First-principles data

| Crystal | Symmetry | System | Method | Result |
|---|---|---|---|---|
| Sb3As | R-3m | - | DFT-PBE | minimum optical phonon frequency ω_min at the Γ point (imaginary modes negative) 44.84 cm^-1 |
| L10 NiFe | - | uniaxial [001] strain of +1% | DFT-PBEsol | minimum optical phonon frequency ω_min at the Γ point (imaginary modes negative) 208.7 cm^-1 |
| CdGeTi2O6 | R3 | - | DFT-PBE | minimum optical phonon frequency ω_min at the Γ point (imaginary modes negative) 109.1 cm^-1 |
| CaTiO3 | P4mm | - | DFT-PBE | minimum optical phonon frequency ω_min at the Γ point (imaginary modes negative) 139.3 cm^-1 |
| MoRu | P-6m2 | - | DFT-r2SCAN | minimum optical phonon frequency ω_min at the Γ point (imaginary modes negative) 131.5 cm^-1 |
| CuPt-ordered In0.5Ga0.5P | - | P = 3 GPa | PET-OMat-S+D3(BJ) (machine-learned potential) | minimum optical phonon frequency ω_min at the Γ point (imaginary modes negative) 45.95 cm^-1 |
| Cs2GeF6 | Fm-3m | - | DFT-r2SCAN | minimum optical phonon frequency ω_min at the Γ point (imaginary modes negative) 63.96 cm^-1; average ε_∞ 2.015; orientationally averaged refractive index in the long-wavelength limit 1.419; refractive index difference n_e − n_o 0.000 |
| ordered HgS0.25Se0.5Te0.25 | P3m1 | - | Stillinger-Weber (force field) | minimum optical phonon frequency ω_min at the Γ point (imaginary modes negative) 30.20 cm^-1 |